1. Mg2La3Cd [No. 38]: r²SCAN (remark: doubtful: the cell and its end members may not have kept one structure) mixing energy relative to MgLa2 and MgCd2 in the I4/mmm structure -65.73 meV/atom
2. YLuN2 [No. 164]: PET-OMAD-S (machine-learned potential) C44 131.1 GPa, Poisson's ratio νH in the Hill approximation 0.221
3. CoAlCl6, substitutional Rh on the Co site in a sheet, 1 in 4: PBEsol+U EA 5.38 eV
4. Cd2Hg4Zn6Te5Se7 [No. 5]: MACE-MPA-0 (machine-learned potential) volume per atom 29.4 Å3/atom
5. TiSnS3Se, neutral S vacancy (site 4 of 6) in a sheet, 36-atom cell: GAM (remark: doubtful) EA 5.33 eV
6. Nb6Mo5Mn [No. 71]: GGA-PBEsol (remark: without LO-TO splitting) highest Γ-point phonon frequency 262 cm^-1
7. BaSr3Mg2Si4O14 [No. 8]: mBJ (remark: doubtful) mh* (harmonic average over directions) 4.359 m_e
8. LaHfAu2Ga2 [No. 187], (11-20) facet, 6.7 Å film: SG4 work function Φ 3.88 eV
9. MgRhPdZn [F-43m], In substituting for Mg, 1 in 8: r2SCAN+SOC (remark: doubtful) density of electronic states g(E) within roughly 0.4 eV on either side of the Fermi level 0.241 states/eV per atom
10. Ti4NO [No. 109], (110) facet, 12.3 Å film: PBEsol+DMFT maximum PM-phase persistent d-shell moment 0.700 μ_B, maximum equal-time d-shell moment 1.746 μ_B, mass enhancement m*/m 1.503
11. SrRhAuGa2 [No. 129]: r2SCAN+D3(BJ)-ATM ΔEf -0.71 eV/atom
12. SrAu3Ag2 [No. 191], neutral Au vacancy, 36-atom cell, from the pure elements: rev-vdW-DF2 (remark: doubtful: it includes the strain energy of another functional's geometry) E_form 1.04 eV
13. Li4Tl2ICl5 [No. 121]: r²SCAN average electron effective mass 0.61 m_e
14. Nb2WRuO8 [No. 65]: GGA-PBEsol density of electronic states g(E) within roughly 0.4 eV on either side of the Fermi level 0.311 states/eV per atom, G_Hill 107.8 GPa, VRH Young's modulus 284.7 GPa, Poisson's ratio νH in the Hill approximation 0.320, polycrystalline P-wave velocity 7.415 km s⁻¹, transverse wave speed cT in a polycrystalline solid 3.816 km s⁻¹
15. Co2Cu2Al [No. 139]: GGA-PBEsol total magnetic moment per atom 0.25 Bohr magnetons per atom
16. CV2 [No. 164], substitutional P on the C site, 1 in 9: r²SCAN density of electronic states g(E) within roughly 0.4 eV on either side of the Fermi level 0.575 states/eV per atom
17. NbRu2Cu [No. 123], substitutional Fe on the Ru site, 1 in 16: GGA-PBEsol substitution energy 0.08 eV
18. Fe6IrGa [No. 166], neutral Fe vacancy (next to 4 Fe, 3 Ga and 1 Ir), 32-atom cell, from the pure elements: r²SCAN E_form 1.42 eV
19. ordered Mg0.2Cd0.8O [No. 139]: SevenNet-0 (machine-learned potential) C44 50.72 GPa, Poisson's ratio νH in the Hill approximation 0.344, polycrystalline P-wave velocity 5.276 km s⁻¹, transverse wave speed cT in a polycrystalline solid 2.573 km s⁻¹, θD from elastic constants 366.0 K
20. Ti3CuZn2 [No. 123], neutral Cu on the Zn site, 24-atom cell, from the pure elements: HSE (remark: doubtful: it includes the strain energy of another functional's geometry) E_form 0.48 eV
21. BaMg2AgGe [No. 107], neutral Ge vacancy, 25-atom cell, from the pure elements: r²SCAN E_form 1.97 eV
22. BaCa3La2N4 [Pm]: r2SCAN+D3(BJ) ΔEf -1.16 eV/atom
23. V2W5C2N5 [P3m1], Ti substituting for W (site 3 of 5), 6.67% Ti: GGA-PBEsol density of electronic states g(E) within roughly 0.4 eV on either side of the Fermi level 0.338 states/eV per atom
24. MoAl5 [No. 182], substitutional Zr on the Mo site, 1 in 8: PET-MAD-S 1.6 (machine-learned potential) substitution energy 0.45 eV
25. TaZn3 [No. 187]: r2SCAN+D3(BJ)-ATM+SOC calculated energy gap 0.00 eV
26. Hf5NbRu6 [No. 71], neutral Hf vacancy (site 2 of 3), 24-atom cell: r2SCAN+SOC density of electronic states g(E) within roughly 0.4 eV on either side of the Fermi level 0.266 states/eV per atom
27. HgGeSe [No. 31]: GGA-PBEsol ΔEf -0.10 eV/atom
28. NaAlP2Se6, two-dimensional structure: HSE EA 3.66 eV
29. monoclinic copper germanium sulfide: HSE volume per atom 18.6 Å3/atom
30. Mg6ZrS8 [No. 139], substitutional Sb on the S site (6-fold site), 1 in 16: r²SCAN cell length a 7.459 Å, c lattice constant 10.56 Å, mean distance between the dopant and its 6 nearest neighbours 2.773 Å, relative change in volume per atom 3.872 %
31. BaAu2Al3 [C2/m], (110) surface, 4.2 Å film: PET-OMat-S (machine-learned potential) surface energy σ 0.71 J/m²
32. MgLa2Rh4Si3 [No. 115], neutral Rh on the Si site (5-fold site), 30-atom cell: r²SCAN density of electronic states g(E) within roughly 0.4 eV on either side of the Fermi level 0.521 states/eV per atom